First-principles data

Zn14As2S17 (Cm) by HSE06 => calculated lowest direct bandgap 2.40 eV